Simulation summary

| formula | symmetry | case | theory | remark | theoretical band-gap energy [eV] | measured |
|---|---|---|---|---|---|---|
| Mg1 Pt2 Si2 Sr1 | P-3m1 | - | r2SCAN meta-GGA | - | 0.00 | - |
| ordered Sc0.75Ga0.25N | C2/m | - | HSE06 hybrid DFT | - | 1.65 | - |
| LiMgBi | P63mc | - | r2SCAN meta-GGA | - | 0.74 | LiMgBi (antifluorite type, F-43m): band gap 0.4 eV |
| HfTa2V3C6 | P4mm | - | HSE06 hybrid DFT | - | 0.00 | - |
| C8 Ge3 Mo2 Ti3 | P3m1 | - | r2SCAN meta-GGA | - | 0.00 | - |
| Ba1 Lu4 O8 Pb1 | Amm2 | -3% biaxial strain in the (001) plane | DD-PBE0+SOC | - | 4.32 | - |
| Br1 Ca1 Cs1 I3 Rb1 | Imm2 | - | DD-RSH-CAM | - | 6.37 | - |
| Ag7 Cu1 | Fm-3m | on the lattice of Pt7Cu | HSE06 hybrid DFT | - | 0.00 | - |
| Mo2 Nb1 Se2 Te4 | P3m1 | - | r2SCAN meta-GGA | - | 0.00 | - |
| As1 In3 P2 | Pmn21 | - | SOGGA11-X | - | 2.58 | - |
| LuScAs2O8 | I-4m2 | +4.5% shear strain between [001] and [100] | optB88-vdW | - | 3.42 | - |
| Mo1 Ti1 Zr1 | P3m1 | - | HSE06 hybrid DFT | - | 0.00 | - |
| aluminium monoselenide (AlSe) | R-3m | - | GW (G₀W₀@r2SCAN) | - | 2.50 | - |
| Rh7 Sn1 | Fm-3m | - | HSE12s | - | 0.00 | - |
| MgRhZn | Amm2 | +2% biaxial strain in the (100) plane | HSE06 hybrid DFT | - | 0.00 | - |
| Ba2 O1 P2 Sr2 | I4/mmm | -1% biaxial strain in the (001) plane | r2SCAN meta-GGA | - | 0.90 | - |
| Hf1 Pt1 Se6 Sn1 | R3 | -1.2% biaxial strain in the (0001) plane | r2SCAN+rVV10 | - | 1.03 | - |
| Cd2 Hg1 S2 Se1 | Imm2 | - | HSE06 hybrid DFT | - | 1.15 | - |
| C4 Hf1 Si1 Ti2 | P3m1 | - | LDA+SOC | - | 0.65 | - |
| Cd1 Fe1 Pt2 | P4/mmm | - | HSE06 hybrid DFT | - | 0.00 | - |
| S2 Se1 Te1 Zn4 | Pm | +0.8% uniaxial strain along [100] | DD-RSH-CAM | - | 2.36 | - |
| Cd2 Pb1 Rb2 Se4 | C2/m | +3% uniaxial strain along [010], other dimensions held | HSE06 hybrid DFT | - | 2.04 | - |
| O6 Pt1 Sr1 Te1 | P312 | -1.5% biaxial strain in the (0001) plane | HSE06 hybrid DFT | - | 4.24 | - |
| Pt1 Se8 Sn1 Zr2 | P3m1 | +1% biaxial strain in the (0001) plane | rVV10 | - | 0.00 | - |
| Sn3Ge4C | P3m1 | +2% uniaxial strain along [0001], other dimensions held | HSE06 hybrid DFT | - | 0.00 | - |
| SrCa2Te3 | P-3m1 | - | DFT (PBEsol) | doubtful: it relaxed to a cell whose proportions differ from the given one's by over 8% | 1.41 | - |
| Al1 B1 Ga2 N3 P1 | Pm | - | DD-r2SCANH+SOC | - | 2.24 | - |
| Sb4SeTe5 | C2/m | - | r2SCAN+D3(BJ) | - | 0.15 | - |
| C1 Si1 Ti2 | Imm2 | - | DFT (PBEsol) | - | 0.00 | - |
| Sn2 Sr1 | I41/amd | - | DFT (PBEsol) | - | 0.00 | - |
| Co1 Si1 Ti2 | F-43m | on the lattice of Ti2CoGa | HSE06 hybrid DFT | doubtful | 0.59 | - |
| La3TlIn | Imm2 | - | DFT (PBEsol) | - | 0.00 | - |